Calculated properties

DFT-PBEsol predicts that the (100) surface of TaNbP2 [Imm2] (10.0 Å film) has a work function of 4.69 eV.

PBE+D3(BJ) gives a P_Se center (site 1 of 3) in Sb2As2Se3Te3 [Cm] (1 in 9) a substitutional energy of 1.04 eV.